First-principles data

[r2SCAN meta-GGA] Zr2B2N in P-6m2, no. 187: D_calc = 6.59 g cm⁻³, energy relative to competing phases = 38 meV/atom, cohesive energy (E_coh) = 7.09 eV atom⁻¹, DOS at EF = 0.20 per eV per atom
[r2SCAN meta-GGA] InTi3N2 in P63/mmc: modulus of rigidity = 119 GPa, modulus of elasticity in tension = 292 GPa
[r²SCAN+rVV10] (NO)F·4HF in Cc, no. 9, (101) slab: surface energy = 0.2 J/m²
[HSE06 hybrid DFT] ZrAuIn in F-43m, no. 216: calculated direct gap Eg^dir = 0.88 eV
[GGA-PBEsol] Ru2Be3Ge in P4/mmm, (110) surface: surface energy = 1.8 J/m²
[r2SCAN meta-GGA] Ge2SiAs2 in C2/m, no. 12, (201) slab: surface energy = 0.3 J/m²
[r2SCAN meta-GGA] ZrNb13N in P4/nmm, no. 129, (110) slab: workfunction = 4.4 eV
[HSE06 hybrid DFT] GeSi in P63mc: volume per atom = 21 Å³/atom
[r2SCAN meta-GGA] BeAu2SiSe4 in I222, no. 23: total magnetic moment per atom = 0.0 μB/atom
[HSE06 hybrid DFT] Na3CrF6 in Ia-3, no. 206: position of the strongest IR peak (HSE06) = 499 cm⁻¹, HSE06 IIR of the most intense line = 1088 km/mol per formula unit, volume-normalised total infrared band strength at the HSE06 level = 14.68 km/mol per Å³, HSE06 IR intensity ratio I_max/ΣI = 56 %, ω_max(Γ) in HSE06 without LO-TO splitting = 533 cm⁻¹
[r2SCAN meta-GGA] Ca2YC6 in Immm, no. 71, (130) slab: surface energy = 0.6 J/m²
[Boltzmann equation in the hybrid HSE06] ordered CdSe0.5S0.5 in P-4m2, no. 115, temperature: 300: average lattice thermal conductivity at room temperature (HSE06) = 11.7 W m⁻¹ K⁻¹, lowest principal lattice thermal conductivity (LTC) at room temperature from an HSE06 phonon BTE calculation = 11.56 W m⁻¹ K⁻¹, anisotropy factor κ_lat(max)/κ_lat(min) at room temperature from the BTE with the HSE06 hybrid functional = 1.02, average phonon linewidth as a percentage of frequency at room temperature from a BTE calculation at the HSE06 level = 2.23 %, wave-like tunneling fraction of κL at room temperature from the Boltzmann transport equation with HSE06 = 0.50 %